DFT results

I4/mmm BaO2(001) on Pmc21 ScAlN2(010) [wurtzite (10-10)] / r²SCAN+rVV10 with HSE06 band edges / valence offset (film less substrate): -1.08 eV / conduction offset (film less substrate): -1.44 eV
orthorhombic Zn₂SnO₄(001) [spinel (100)] deposited on tetragonal GeO₂(110) / r²SCAN+rVV10 with HSE06 band edges / valence offset (film less substrate): 0.846 eV / conduction offset (film less substrate): -0.0883 eV
rhombohedral CuRhO₂(01-12) deposited on hexagonal MoTe₂(0001) / r²SCAN+rVV10 with HSE06 band edges / valence offset (film less substrate): -0.0526 eV / conduction offset (film less substrate): 1.03 eV
cubic Ar(100) deposited on tetragonal ZnGeAs₂(100) / r²SCAN+rVV10 with HSE06 band edges / valence offset (film less substrate): -6.08 eV / conduction offset (film less substrate): 3.31 eV
tetragonal Ga₂Te₅(100) deposited on tetragonal MgF₂(100) / r²SCAN+rVV10 with HSE06 band edges / valence offset (film less substrate): 5.51 eV / conduction offset (film less substrate): -2.63 eV
rhombohedral SmSI(0001) deposited on tetragonal NdOBr(001) / r²SCAN+rVV10 with HSE06 band edges (remark: 4f levels left out) / valence offset (film less substrate): 0.936 eV / conduction offset (film less substrate): -1.38 eV
rhombohedral ZnSnO₃(11-20) deposited on monoclinic SrNb₂O₆(010) / r²SCAN+rVV10 with HSE06 band edges / valence offset (film less substrate): -0.117 eV / conduction offset (film less substrate): -1.48 eV
monoclinic BiO₂(111) deposited on tetragonal TeO₂(110) / r²SCAN+rVV10 with HSE06 band edges / valence offset (film less substrate): -0.877 eV / conduction offset (film less substrate): -2.69 eV
cubic K₂Se(110) deposited on cubic BaO(100), coincidence cell 2 / r²SCAN+rVV10 with HSE06 band edges / valence offset (film less substrate): 0.0844 eV / conduction offset (film less substrate): -0.182 eV
orthorhombic La₃TaO₇(110) deposited on cubic Si(111), coincidence cell 2 / r²SCAN+rVV10 with HSE06 band edges / valence offset (film less substrate): -1.84 eV / conduction offset (film less substrate): 1.98 eV
trigonal Tm₂O₂S(0001) deposited on orthorhombic Cu₂CdGeS₄(010) / r²SCAN+rVV10 with HSE06 band edges (remark: 4f levels left out) / valence offset (film less substrate): -0.720 eV / conduction offset (film less substrate): 1.71 eV
orthorhombic RuP₂(101) deposited on anti-bixbyite Mg₃P₂(100) / r²SCAN+rVV10 with HSE06 band edges / valence offset (film less substrate): 0.669 eV / conduction offset (film less substrate): -0.516 eV
orthorhombic SrNb₆O₁₆(010) deposited on monoclinic As₂Te₃(001) / r²SCAN+rVV10 with HSE06 band edges / valence offset (film less substrate): -2.90 eV / conduction offset (film less substrate): -0.422 eV
cubic CdS(111)A deposited on rhombohedral Ga₂O₃(0001) / r²SCAN+rVV10 with HSE06 band edges / valence offset (film less substrate): 1.16 eV / conduction offset (film less substrate): -1.36 eV
cubic GaSb(110) deposited on orthorhombic GeS(001), coincidence cell 2 / r²SCAN+rVV10 with HSE06 band edges / valence offset (film less substrate): 0.370 eV / conduction offset (film less substrate): -0.704 eV
Fd-3m Ge(110) on Fddd Ag2SO4(011) / r²SCAN+rVV10 with HSE06 band edges / valence offset (film less substrate): 2.66 eV / conduction offset (film less substrate): 0.171 eV